Calculated properties

Task: estimate the ωB97M-V//r²SCAN+rVV10 result for the reaction Al(HCOO)2* + F* + HCOOH(g) → Al(HCOO)3* + HF(g) at a top Al atom (originally bonded to 4 F and 2 O) on amorphous-phase AlOF (rebuilt surface structure, A$_{cell}$ = 1.39 nm²) (remark: not checked against measurements; a state may be metastable; one site of one small amorphous model).
Answer: energy change on ligand uptake 0.62 eV